{"compound": "TaS2", "space_group": "R-3m", "system": "Pt substituting for Ta, 1 in 8", "method": "r2SCAN meta-GGA", "remark": "doubtful: it includes the strain energy of another functional's geometry", "energy of substitution [eV]": 3.12}
{"compound": "AgPtNb6", "space_group": "Pm-3, no. 200", "system": "lithium incorporated on the silver sublattice (Li_Ag), on 1 of 4 sublattice sites", "method": "HSE06 hybrid DFT", "energy of substitution [eV]": 0.29}
{"compound": "α-Pt2Si", "system": "manganese incorporated on the platinum sublattice (Mn_Pt), on 1 of 16 sublattice sites", "method": "DFT (PBEsol)", "energy of substitution [eV]": 0.88}
{"compound": "Sn2ReMoS8", "space_group": "P1, no. 1", "system": "germanium incorporated on the tin sublattice (Ge_Sn) (site 1 of 2), on 1 of 6 sublattice sites", "method": "r2SCAN+rVV10", "energy of substitution [eV]": 0.51}
{"compound": "Al3InP3As", "space_group": "P1, no. 1", "system": "germanium incorporated on the aluminum sublattice (Ge_Al) (site 2 of 3), on 1 of 12 sublattice sites", "method": "r2SCAN+D3(BJ)-ATM", "remark": "doubtful: it includes the strain energy of another functional's geometry", "energy of substitution [eV]": 2.32}
{"compound": "Al3Au8", "space_group": "R-3c, no. 167", "system": "germanium incorporated on the aluminum sublattice (Ge_Al) (site 3 of 3), on 1 of 12 sublattice sites", "method": "optPBE-vdW", "remark": "doubtful: it includes the strain energy of another functional's geometry", "energy of substitution [eV]": 1.40}
{"compound": "AlZnTi3", "space_group": "C2/c, no. 15", "system": "mercury incorporated on the aluminum sublattice (Hg_Al), on 1 of 6 sublattice sites", "method": "r2SCAN meta-GGA", "energy of substitution [eV]": 0.62}
{"compound": "1T-ZrTe2", "space_group": "P-3m1", "system": "Pd substituting for Zr, 1 in 9", "method": "r2SCAN+rVV10", "energy of substitution [eV]": 3.14}
{"compound": "In", "space_group": "I4/mmm, no. 139", "system": "platinum substitutional (Pt_In), on 1 of 32 sublattice sites", "method": "DFT (PBEsol)", "energy of substitution [eV]": -0.34}
{"compound": "NiPdGe", "space_group": "P4/nmm, no. 129", "system": "antimony incorporated on the palladium sublattice (Sb_Pd), on 1 of 8 sublattice sites", "method": "DFT-LDA", "remark": "doubtful: it includes the strain energy of another functional's geometry", "energy of substitution [eV]": 3.34}
{"compound": "Ga3Sr2", "space_group": "C2/c, no. 15", "system": "aluminum incorporated on the gallium sublattice (Al_Ga) (site 3 of 3), on 1 of 18 sublattice sites", "method": "DFT (PBEsol)", "energy of substitution [eV]": 0.52}
{"compound": "Al2Ga3B3P8", "space_group": "P222, no. 16", "system": "tin incorporated on the gallium sublattice (Sn_Ga) (site 2 of 2), on 1 of 6 sublattice sites", "method": "r2SCAN+D3(BJ)", "remark": "doubtful: it includes the strain energy of another functional's geometry", "energy of substitution [eV]": 2.05}
{"compound": "In2PAs", "space_group": "Cm, no. 8", "system": "magnesium incorporated on the indium sublattice (Mg_In) (site 1 of 8), on 1 of 16 sublattice sites", "method": "r2SCAN+rVV10", "remark": "doubtful: it includes the strain energy of another functional's geometry", "energy of substitution [eV]": 0.21}
{"compound": "AgKSe", "space_group": "P4/nmm, no. 129", "system": "cadmium incorporated on the silver sublattice (Cd_Ag), on 1 of 8 sublattice sites", "method": "PET-OMAD-S (machine-learned potential)", "energy of substitution [eV]": -0.10}
{"compound": "Sn4Pd3IrCa2", "space_group": "P-4m2, no. 115", "system": "indium incorporated on the tin sublattice (In_Sn) (site 1 of 3), on 1 of 16 sublattice sites", "method": "PET-OMat-S (machine-learned potential)", "energy of substitution [eV]": 0.06}
{"compound": "NbW2TiSe8", "space_group": "P-6m2, no. 187", "system": "antimony incorporated on the tungsten sublattice (Sb_W), on 1 of 8 sublattice sites", "method": "r2SCAN meta-GGA", "remark": "doubtful: it includes the strain energy of another functional's geometry", "energy of substitution [eV]": 3.88}
{"compound": "chalcopyrite ZnSiN2", "system": "aluminum incorporated on the zinc sublattice (Al_Zn), on 1 of 8 sublattice sites", "method": "r2SCAN meta-GGA", "energy of substitution [eV]": 0.51}
{"compound": "VCo2NiSi5", "space_group": "P3m1", "system": "As substituting for Si (site 1 of 5), 1 in 20", "method": "SevenNet-l3i5 (machine-learned potential)", "energy of substitution [eV]": 0.31}
{"compound": "Zr2HfAl4C6", "space_group": "R3m, no. 160", "system": "indium incorporated on the aluminum sublattice (In_Al) (site 2 of 4), on 1 of 16 sublattice sites", "method": "DFT (PBEsol)", "energy of substitution [eV]": 2.20}
{"compound": "Co2FeW", "space_group": "P4/mmm, no. 123", "system": "nickel incorporated on the iron sublattice (Ni_Fe), on 1 of 8 sublattice sites", "method": "r2SCAN+rVV10", "remark": "doubtful: the cells may be in different spin or electronic states, so their differences needn't come from the stated change", "energy of substitution [eV]": -0.45}
{"compound": "CuLaOTe", "space_group": "P4/nmm, no. 129", "system": "chlorine incorporated on the tellurium sublattice (Cl_Te), on 1 of 8 sublattice sites", "method": "DFT (PBEsol)", "energy of substitution [eV]": -0.23}
{"compound": "cubic InN", "system": "rhodium incorporated on the indium sublattice (Rh_In), on 1 of 16 sublattice sites", "method": "r2SCAN meta-GGA", "remark": "doubtful: it includes the strain energy of another functional's geometry", "energy of substitution [eV]": 3.45}
{"compound": "τ-AlMn", "space_group": "P4/mmm, no. 123", "system": "iron incorporated on the aluminum sublattice (Fe_Al), on 1 of 16 sublattice sites", "method": "r2SCAN meta-GGA", "energy of substitution [eV]": 0.65}
{"compound": "MoTiCN", "space_group": "P63mc, no. 186", "system": "phosphorus incorporated on the nitrogen sublattice (P_N), on 1 of 8 sublattice sites", "method": "DFT (PBEsol)", "energy of substitution [eV]": 2.30}
{"compound": "Zn2Ni7Ca3", "space_group": "C2/m, no. 12", "system": "copper incorporated on the zinc sublattice (Cu_Zn), on 1 of 6 sublattice sites", "method": "r2SCAN+rVV10", "energy of substitution [eV]": 0.47}
{"compound": "TaHf2S4Se2", "space_group": "P-3m1, no. 164", "system": "antimony incorporated on the sulfur sublattice (Sb_S) (site 2 of 2), on 1 of 16 sublattice sites", "method": "r2SCAN meta-GGA", "remark": "doubtful: it includes the strain energy of another functional's geometry", "energy of substitution [eV]": 3.31}
{"compound": "Al4Ca5", "space_group": "C2/m, no. 12", "system": "silicon incorporated on the aluminum sublattice (Si_Al) (next to 1 Al), on 1 of 16 sublattice sites", "method": "r2SCAN meta-GGA", "energy of substitution [eV]": -0.85}
{"compound": "GaTi2", "space_group": "I4/mmm, no. 139", "system": "zirconium incorporated on the titanium sublattice (Zr_Ti), on 1 of 18 sublattice sites", "method": "r2SCAN+SOC", "remark": "doubtful: it includes the strain energy of another functional's geometry", "energy of substitution [eV]": 0.30}
{"compound": "AlCoRuHf", "space_group": "F-43m, no. 216", "system": "zinc incorporated on the aluminum sublattice (Zn_Al), on 1 of 8 sublattice sites", "method": "MACE-MPA-0 (machine-learned potential)", "energy of substitution [eV]": 1.21}
{"compound": "Zn3BeTe4", "space_group": "P3m1, no. 156", "system": "aluminum incorporated on the beryllium sublattice (Al_Be), on 1 of 4 sublattice sites", "method": "r2SCAN meta-GGA", "energy of substitution [eV]": 0.99}
{"compound": "La7Pt2Te2", "space_group": "Imm2", "system": "Sr substituting for La (3-fold site), 1 in 21", "method": "DFT (PBEsol)", "energy of substitution [eV]": 0.18}
{"compound": "ZrV2O7", "space_group": "Pa-3", "system": "Re substituting for Zr, 1 in 4", "method": "SCAN+rVV10", "remark": "doubtful: it includes the strain energy of another functional's geometry", "energy of substitution [eV]": 7.62}